Computed values

LiCuMgSnS4 (Pc) by HSE06 → computed least direct gap 2.24 eV, computed band gap with spin-orbit coupling 2.24 eV
NaSrWReO8 (#82) by r²SCAN → computed least direct gap 3.57 eV
CaNi2O4 (Pbcm) by HSE06 → computed least direct gap 2.26 eV, density 5.23 g/cm³, energy above competing phases 68 meV/atom
c-elemental silicon by r²SCAN → computed least direct gap 2.74 eV; vs observed: smallest direct gap 3.35 eV (298 K, unstrained, E0' transition at zone centre)